Calculated properties

Formula  Method  Remark  Result
gas-phase abstraction from SiHF3 by atomic hydrogen to form SiF3 and H2  ωB97X-D3(BJ)  -  ΔS‡ (298 K, 1 bar, doublet path, vs. separated reactants) -86.4 J/(mol K); ΔZPVE from the separated reactants to the doublet TS -4.3 kJ/mol
the gas-phase reaction Al(CH3CH(CH2)CH3)2(CH2CHCH2) → AlH(CH3CH(CH2)CH3)(CH2CHCH2) + CH3C(CH2)CH3  CCSD(T)//PBE0-D3(BJ)  the same calculation in ωB97M-V missed its lab check  heat of reaction, ΔH, at 298 K 99.1 kJ/mol